1. Fe3GaAl2 (Pmmm, no. 47), (110) facet: r²SCAN (remark: on (110), next to Al and Fe) barrier to splitting adsorbed N2 in r2SCAN 1.35 eV, barrier to splitting gaseous N2 in r2SCAN 1.19 eV, energy of N2's fragments side by side in r2SCAN -0.77 eV, transition-state energy for splitting N2 in r2SCAN 1.194 eV
2. Ga2S3 (R-3m), (01-15) surface: r2SCAN+rVV10 (remark: perhaps lowered by a distortion) surface energy 0.3 J/m2
3. NaSn3As3 (Pmc21): r2SCAN+rVV10 formation energy -0.3 eV/atom
4. LuTiTaO6 (Pna21), neutral O vacancy: r²SCAN change of the net moment by a vacancy 0.00 μB